We ran r²SCAN+rVV10 on ClH₂O₂Tm [P2₁/m] and found that its bulk over shear modulus is 1.79, its longitudinal sound speed is 4.41 km/s, its transverse sound speed is 2.49 km/s, its mean sound speed is 2.77 km/s, its Debye temperature is 369 K and its minimum lattice thermal conductivity is 1.0 W/(m K).
When AgCd₂Cl₈Tl [P2/m] is calculated with r²SCAN+rVV10, the calculated least direct gap with spin-orbit coupling is 0.85 eV.
We ran r²SCAN+rVV10 on As₃Ge₂Si [C2/m] and found that its mean Bader charge (Ge) is 0.27 e, its mean Bader charge (Si) is 0.88 e and its mean Bader charge (As) is -0.47 e.
We ran r2SCAN on AlIrV₂ [F-43m] and found that its unscreened plasma energy of free electrons is 3.17 eV, its lowest plasmon is 17.91 eV, its sunlight absorbed by an opaque piece is 49 %, its daylight through a 10 nm film is 14 % and its mean interband ε2 from 800 to 2500 nm is 9.0.
We ran r2SCAN on C₂Fe₂Sc [Fddd] and found that its states at the Fermi level is 0.62 per eV per atom.
We ran r²SCAN+rVV10 on Rb4Au2AsP [Amm2] and found that its electron effective mass is 0.35 m_e.
We ran r2SCAN on CuGa₂MnPt₄ [P4/mmm] and found that its states at the Fermi level per eV per atom of its element (Mn 3d) is 0.27, its states at the Fermi level per eV per atom of its element (Pt 5d) is 0.24, its states at the Fermi level per eV per atom of its element (Cu 3d) is 0.14, its states at the Fermi level per eV per atom of its element (Ga 4s) is 0.066 and its states at the Fermi level per eV per atom of its element (Ga 4p) is 0.26.
We ran r2SCAN on La4ZnAl [C2/m] and found that its states at the Fermi level is 0.75 per eV per atom.